low-density amorphous InGaZnO4 (5.24 g/cm³), O atom (bonded to 2 In and 2 Zn at 1.99 to 2.19 Å), defect-free, melt-quenched sample 6 | r2SCAN with semicore states (remark: such values missed their lab check; a learned potential made the glass) | ¹⁷O NMR quadrupolar coupling parameter C_Q -1.44 MHz